Computed values

formula; system; theory; remark; result
the reaction SiFI* → SiI* + F* on Si-terminated NbSi2(10-12); -; rev-vdW-DF2; "this method missed its lab check; the surface itself rearranges"; activation barrier from the adsorbed reactant 0.43 eV
the reaction AlH(N(CH3)2)2* → Al(N(CH3)2)2* + H* on Al/Rh-terminated RhAl(110); -; r2SCAN+rVV10//rev-vdW-DF2; the same calculation in rev-vdW-DF2 missed its lab check; "activation barrier from the adsorbed reactant 0.20 eV; energy of the transition state relative to the gas-phase reactant -3.50 eV"
reaction Ti(C6H6)* → Ti* + C6H6* on Al-terminated γ-TiAl(110); -; r2SCAN+rVV10//rev-vdW-DF2; "the same calculation in rev-vdW-DF2 missed its lab check; the energy of spin polarization is rev-vdW-DF2's; may be too high, as its change with spin is borrowed; the slab's lower magnetic state isn't used"; activation barrier from the adsorbed reactant 2.61 eV
the reaction H2* → 2 H* on Rh(111) precovered with 9.9 O per nm²; 1.01 nm² cell; optB88-vdW//rev-vdW-DF2; "the same calculation in rev-vdW-DF2 missed its lab check on clean surfaces' barriers; the layer rearranges into a higher form than its reference, and a lower one may exist; the search may have missed a lower arrangement of the layer; getting through the layer probably has a higher barrier"; "activation barrier from the adsorbed reactant 0.58 eV; reverse activation barrier from the separately adsorbed products 0.43 eV; energy of the transition state relative to the gas-phase reactant 0.48 eV"
the reaction CNH* → CN* + H* on Si-terminated tetragonal WSi2(112); -; rev-vdW-DF2; "this method missed its lab check; the surface itself rearranges"; activation barrier from the adsorbed reactant 1.12 eV
the reaction CH2NCH* → CH2NC* + H* on Ni/Si-terminated NiSi(010) (axes b < a < c); -; r2SCAN+rVV10//rev-vdW-DF2; the same calculation in rev-vdW-DF2 missed its lab check; activation barrier from the adsorbed reactant 1.22 eV
the reaction CH2CHCH2* → CH2CH* + CH2* on Ni-terminated δ-Ni2Si(100) (axes b < a < c); -; optB88-vdW//rev-vdW-DF2; the same calculation in rev-vdW-DF2 missed its lab check; activation barrier from the adsorbed reactant 1.28 eV
elementary step Ta(CH3)3Cl* + * → Ta(CH3)3* + Cl* on Al3Ta(110) with Al termination; -; RPBE//rev-vdW-DF2; -; activation barrier from the adsorbed reactant 0.42 eV